First-principles data

Within r2SCAN meta-GGA, Ta4ZrTi3Si4 (C2/m) is found to have a formation energy of -0.53 eV per atom.
Within GGA-PBEsol, YScAlN3 (P3m1) (+2% uniaxial strain along [0001], other dimensions held) is found to have an electron effective mass of 0.27 electron masses.